Calculations on Ruddlesden-Popper Ba3Sn2O7 (stress-free) with HSE06 on r2SCAN+rVV10 geometries (remark: not checked against measurements) yield an energy relative to 2 perovskite BaSnO3 + 1 rock-salt BaO of -476.0 meV per formula unit.